Calculated properties

With r2SCAN meta-GGA, we obtain for carbon at the boron position ($\mathrm{C_{B}}$) in AlB2-type ScB$_{2}$ (sublattice concentration 1/16) a unit-cell parameter a of 3.117 Å, a c of 3.529 Å, a ⟨d$_{NN}$⟩ (dopant site, 3-fold coordination) of 1.770 Å and an atomic volume change ΔΩ/Ω$_{0}$ of -1.548 %. Calculations on MnNi$_{3}$Te$_{3}$Se [R3m] with MACE-MPA-0 (machine-learned potential) yield an average volume per atom of 22.0 Å³ per atom. Calculations on the (100) surface of zircon-type PrCrO$_{4}$ (3.6 Å thick layer) with PET-OMat-S (machine-learned potential) yield a γ$_{surf}$ of 0.53 J/m². With rVV10, we obtain for Sc substituting for Zr in Zr2Sn2PtS10 [P-3m1] (1 in 6) a calculated widest band gap in the vicinity of the Fermi level of 0.272 eV and a calculated HOMO-LUMO energy gap ΔE$_{HL}$ of 0.000 eV. With evGW0@r2SCAN, we obtain for In substituting for B in BN [F-43m] (1 in 27) a calculated widest band gap in the vicinity of the Fermi level of 5.551 eV and a calculated HOMO-LUMO energy gap ΔE$_{HL}$ of 5.551 eV. Experimentally, undoped BN (cubic, F-43m) has a band gap of 6.0 eV (uncertainty 0.5 eV, X-ray emission spectra). Calculations on yttrium at the zirconium position ($\mathrm{Y_{Zr}}$) in ZrTe$_{2}$ [P6$_{3}$mc] (doped with 12.5% yttrium) with HSE06+D3(BJ) yield a density of states within about 0.4 eV of the Fermi energy of 0.170 states/eV per atom. With HSE06 hybrid DFT, we obtain for the (100) surface of InCu$_{3}$Au$_{4}$Sn$_{4}$ [C2/m] (13.2 Å thick layer) a density of states within about 0.2 eV of the Fermi energy of 0.296 states/eV per atom. Calculations on InGaAl3Sb5 (indium gallium aluminum antimonide) [#44] with r2SCAN meta-GGA yield a calculated widest band gap in the vicinity of the Fermi level of 0.963 eV and a calculated HOMO-LUMO energy gap ΔE$_{HL}$ of 0.963 eV. With DFT (PBEsol), we obtain for Zn substituting for Tl (site 1 of 2) in FrTl3I4 [Cmmm] (1 in 12) a total spin magnetic moment of the cell of 1 μB and a maximum spin magnetic moment on a single atom of 0.457 μB. Calculations on nitrogen at the oxygen position ($\mathrm{N_{O}}$) in In$_{6}$O [R$\bar{3}$m] (sublattice concentration 1/4) with r2SCAN meta-GGA yield a unit-cell parameter a of 8.342 Å, a c of 21.29 Å, a ⟨d$_{NN}$⟩ (dopant site, 3-fold coordination) of 2.062 Å and an atomic volume change ΔΩ/Ω$_{0}$ of -0.116 %. Calculations on a neutral Ge-on-Se antisite (3-fold site) in Pd4GeSe8 [I-4m2] (26-atom cell, from the pure elements) with r2SCAN meta-GGA yield an E$_{f}$ of 0.02 eV. Calculations on NbCuTe$_{2}$ [P2$_{1}$/m] with SCAN+rVV10 yield a density of states within about 0.2 eV of the Fermi energy of 0.311 states/eV per atom. With r2SCAN+D3(BJ), we obtain for P substituting for Te in InSiTe3 [P-31m] (1 in 18) a unit-cell parameter a of 7.012 Å, a c of 7.201 Å, a mean dopant–nearest-neighbour distance of 2.214 Å and an atomic volume change ΔΩ/Ω$_{0}$ of -2.207 %. With WC, we obtain for the (010) surface of YAsSe [Pnma] (5.8 Å thick layer) (remark: doubtful: it includes the strain energy of another functional's geometry) a γ$_{surf}$ of 1.37 J/m². Calculations on the (10$\bar{1}$1) surface of Co$_{2}$AgSn$_{4}$ [R$\bar{3}$m] (10.7 Å thick layer) with BEEF-vdW yield a vacuum work function of 4.51 eV. With HISS+SOC, we obtain for CaLaAl$_{2}$Si$_{2}$ [P$\bar{3}$m1] a density of states within about 0.4 eV of the Fermi energy of 0.324 states/eV per atom.